Simulation summary

RPBE at r2SCAN's lattice gives As on N's site next to interstitial H in wurtzite GaN (space group P63mc) (charge -1, Cs symmetry) a shortest H–Ga bond length at the defect of 1.627 Å.